compound; system; functional; remark; electron affinity [eV]
Zn2PBr; two-dimensional crystal, +1.5% uniaxial strain along a shortest lattice vector; DFT (PBEsol); doubtful; 4.06
Pb2SSe; sheet; LAK; doubtful: the k-points may have missed a band edge, or a crossing of bands; 3.02
Ga2SeS; two-dimensional crystal; revTPSS; doubtful; 3.79
CuInSe2; sheet, on the lattice of CuInTe2; PBEsol+D3(BJ); -; 4.22
SnScSbTe4; sheet; DFT (PBE); doubtful; 4.96
AsSbSeTe2; two-dimensional crystal; RPBE+D3; -; 4.10
PbO; sheet, +2% uniaxial strain along a shortest lattice vector, other dimensions held; DFT (PBE); -; 2.09
MoO3; two-dimensional crystal; DFT (PBE); -; 6.58
TiZrHf2S8; two-dimensional crystal; HSEsol; -; 5.38
WTe2; two-dimensional crystal; DFT (LDA); -; 3.73
VSe2; sheet; DFT (PBE); -; 5.32
AsSbSTe2; two-dimensional crystal, +0.8% biaxial strain in its plane; DFT (PBE); doubtful; 5.08
Bi2Te3; two-dimensional crystal; hybrid DFT (HSE06); -; 4.39
ReWNbS6; two-dimensional crystal, -0.5% uniaxial strain in its plane, at right angles to a shortest lattice vector; DFT (PBE); -; 4.43
MgI2; two-dimensional crystal; DFT (PBEsol); -; 2.76
GaInSe2; two-dimensional crystal; optB88-vdW; doubtful; 4.43
Sb2Te3; two-dimensional crystal; DFT (PBEsol); -; 4.30
BiTeI; two-dimensional crystal; DFT (r2SCAN); doubtful; 4.42
ZrSSe; two-dimensional crystal; DFT (PBEsol); -; 5.26
Zr2SSe3; two-dimensional crystal, on the lattice of Sn2SSe3; hybrid DFT (HSE06); doubtful; 4.97
Hf2Se3S; sheet, +1.6% uniaxial strain along a shortest lattice vector; revTPSS; -; 5.06
Mo2S3Se; sheet, -1% biaxial strain in its plane; DFT (LDA); doubtful; 4.01
MoSe2; two-dimensional crystal; HSE06@PBE; -; 3.48
GaSbSe2Te; two-dimensional crystal; DFT (PBE); doubtful; 5.18
GeSb2S2Te2; two-dimensional crystal; DFT (LDA); doubtful; 5.70
InSbS3; two-dimensional crystal, on the lattice of InSbSe3; DFT (PBE); doubtful; 5.28
InGe2SbS5; two-dimensional crystal; DFT (PBEsol); doubtful; 4.77
GaS; two-dimensional crystal, on the lattice of GaSe; PBE+D3; -; 4.70
GaIn4AlTe3Se3; two-dimensional crystal; HSE06@PBE; doubtful; 3.68
GaAlIn2Se2Te2; two-dimensional crystal; DFT (PBE); doubtful; 4.35
MoS2; sheet, +1% uniaxial strain along a shortest lattice vector; DFT (LDA); -; 4.64
GaSe; two-dimensional crystal; PBE0@PBE; -; 3.13